Simulation summary

hexagonal Sc2ZnAl3 (P63/mmc), (10-10) surface plane, film 9.2 angstroms in thickness
functional: r2SCAN+rVV10
surface energy γ: 1.59 J/m²

Mg6La3Zn3AsP8 (P321), far pair
functional: mBEEF
remark: doubtful: it includes the strain energy of another functional's geometry
E_int of the pair (< 0 for attraction): 0.006 eV

In2AlNP2 (Imm2), (010) surface, 5.9 Å film
functional: r2SCAN+D3(BJ)
surface energy γ: 1.15 J/m²

tetragonal W2Mo5 (I4/mmm), (101) surface plane, film 9.3 angstroms in thickness
functional: hybrid DFT (HSE06)
remark: doubtful: it includes the strain energy of another functional's geometry
surface energy γ: 3.86 J/m²

4H-zinc sulfide, rhodium substituting for zinc (Rh_Zn) (site 2 of 2), 1 out of 16
functional: DFT (r2SCAN)
total spin moment m_s of the cell: 3 μ_B
largest on-site spin moment: 1.738 μ_B

SnSi5C3Ge3 (Pmm2), neutral Sn-on-Si antisite (site 4 of 5), 48-atom cell
functional: r2SCAN+SOC
density of states within about 0.4 eV of the Fermi energy: 0.081 states/eV per atom

monoclinic AgZn4 (C2/m), (001) surface plane, film 5.5 angstroms in thickness
functional: hybrid DFT (HSE06)
remark: doubtful
density of states within about 0.2 eV of the Fermi energy: 0.325 states/eV per atom

tetragonal Al2PAs (I-42d)
functional: PET-MAD-S 1.6 (machine-learned potential)
bulk modulus B: 73 GPa

CaMgP2Se6 (R3), sheet, 4 layers
functional: rVV10
remark: doubtful
EA: 4.36 eV

Ta3V2C5 (C2/m)
functional: PET-OMAD-S (machine-learned potential)
Voigt–Reuss–Hill shear modulus: 171.2 GPa
VRH-averaged elastic modulus E: 426.1 GPa
polycrystalline Poisson's ratio ν (Hill average): 0.245
v_L (polycrystal): 6.635 km s⁻¹
S-wave velocity of the polycrystalline material: 3.857 km s⁻¹
elastic Debye temperature θ_D: 588.0 K

Pb3CdSSe3, two-dimensional (2D) nanosheet
functional: BEEF-vdW
remark: doubtful
ionisation energy: 4.84 eV

monoclinic K2Li2PbO4 (C2/m)
functional: vdW-DF-cx
effective mass of electrons: 0.44 m0

CoNi2Al4 (R-3m)
functional: HISS
computed band gap: 0.00 eV

Rb2MgCdF6 (Fm-3m), Hg substituting for Cd, 1 in 4
functional: MACE-MPA-0 (machine-learned potential)
substitutional energy: 2.39 eV

triclinic Be4Sn4P4BiSb3 (P1)
functional: hybrid DFT (HSE06)
heat of formation: -0.11 eV/atom

orthorhombic PtSO4 (platinum(II) sulfate) (Cmcm)
functional: DFT (PBEsol)
average volume per atom: 11.4 Å^3/atom